Calculations on a fluorine–aluminum defect pair ($\mathrm{F_{i}}$–$\mathrm{Al_{Ga}}$) in InGaZnO$_4$ [P2/m] (Ga and Zn ordered in rows, charge 0, spin 1/2, about C1 symmetry, nucleus: In with 6 O at 2.14 to 2.25 Å, 4.94 Å from the atom with the most spin) with HSE06 hybrid DFT (remark: the isotropic part lacks core polarization) yield an isotropic part of the ¹¹⁵In hyperfine interaction of -6.19 MHz and an anisotropic ¹¹⁵In hyperfine interaction constant b (A∥ = a + 2b) of 0.24 MHz. With DD-PBE0 on HSE06 geometries, we obtain for a vacancy–gallium defect pair ($\mathrm{V_{In}}$–$\mathrm{Ga_{In}}$) in bixbyite In$_2$O$_3$ (charge 0, spin 1/2, on the In site with 6 O at a mean 2.19 Å and the In site with 6 O at a mean 2.19 Å, about C1 symmetry, nucleus: In with 6 O at 2.10 to 2.47 Å, 3.33 Å from the atom with the most spin) (remark: the isotropic part lacks core polarization) an isotropic part of the ¹¹⁵In hyperfine interaction of -30.0 MHz and an anisotropic ¹¹⁵In hyperfine interaction constant b (A∥ = a + 2b) of 0.72 MHz.